Within r2SCAN+U, GaCrTeO6 (P42nm) is found to have a net moment of 0.00 μB per atom.
Within r2SCAN+rVV10, scandium phosphide (ScP5) (P21/m) is found to have a net moment of 0.00 μB per atom.